First-principles data

[ωB97M-V//r2SCAN+rVV10] α-cristobalite SiO2(101) with 4.9 single silanols per nm², reaction O-H* + SiMe3(OMe) + NH3 → O-SiMe3* + MeOH + NH3 (first ligand exchange), 1.63 nm² cell (remark: r2SCAN+rVV10 missed its lab check on barriers; a higher saddle may lie on the way; a lower path may exist; the saddle covers only a later part of the step): activation barrier from the adsorbed state = 1.29 eV, relative energy of the transition state (zero = separated reactants) = -0.17 eV, reverse barrier from the adsorbed products = 1.25 eV
[rev-vdW-DF2//r2SCAN+rVV10] otherwise hydrogen-covered silicon (001)-(2×1) surface, reaction Si3H8(g) → SiH(SiH3)2* + H* (dissociative adsorption) at neighbouring atoms of two dimers in one row (bare Si and bare Si), surface supercell of 2.36 nm² (remark: r2SCAN+rVV10 missed its lab check on barriers; the saddle may be that of another motion): activation barrier from the adsorbed state = 0.05 eV, relative energy of the transition state (zero = separated reactants) = -0.64 eV, E_a,rev = 2.13 eV, overall activation energy, largest rise from any state to a later one = 0.05 eV